Q: What does HSEsol give for a (11-20)-oriented surface of KHBr2 (P6_3/mmc) (7.7 Å thick)?
A: The computed band gap is 5.50 eV.

Task: estimate the HSE06 result for a (001)-oriented film of Sr2PdIn2 (~11 Å thick, indexed on the ordered crystal's axes, outermost In replaced by Sn).
Answer: computed band gap 0.00 eV

Task: estimate the HSE06 result for a (001)-oriented surface of GdLuO3 (Pnma) (8.4 Å thick).
Answer: computed band gap 4.39 eV

Task: estimate the HSE12 result for the (001) surface of alpha-cristobalite BeF2 (P41212) (6.6 Å film).
Answer: computed band gap 9.73 eV

Q: What does HSE06+D3 give for bismuth selenide bromide (P3m1)?
A: The computed band gap is 1.93 eV.
In the lab, BiSeBr (Pnma) shows an optical gap of 1.54 eV (light polarised E perpendicular to c).

Task: estimate the HSE06 result for the (110) surface of PaO2 (Fm-3m) (3.8 Å film).
Answer: computed band gap 0.00 eV

Task: estimate the r2SCAN+SOC result for U2Ru2Sn (P4/mbm).
Answer: computed band gap 0.00 eV

Q: What does DD-RSH-CAM give for Au4In4Te3Se5 (P1)?
A: The computed band gap is 2.34 eV.

Q: What does HISS give for NbSn2Se6 (C2/m)?
A: The computed band gap is 0.00 eV.

Task: estimate the HSE06 result for the (110) surface of YSc2In2N5 (I4/mmm) (4.6 Å film).
Answer: computed band gap 1.03 eV

Q: What does HSE06 give for a (010)-oriented surface of Sc2MnRh3 (Cmmm) (6.6 Å thick)?
A: The computed band gap is 0.00 eV.

Q: What does PBEsol give for a (10-11)-oriented surface of Ti7Cr6 (R-3m) (8.2 Å thick)?
A: The computed band gap is 0.00 eV.

Q: What does r2SCAN+rVV10 give for a (101)-oriented surface of Sc5Zn4Al (P4/mmm) (13.0 Å thick)?
A: The computed band gap is 0.00 eV.

Task: estimate the PBEsol+SOC result for Fe2IrAl3 (P4/mmm).
Answer: computed band gap 0.00 eV

Q: What does HSE06 give for KAuTe2 (P4/mbm)?
A: The computed band gap is 1.33 eV.

Q: What does HSEsol give for a sheet of Th2S2SeH2 (R-3m) (2 layers)?
A: The computed band gap is 3.51 eV.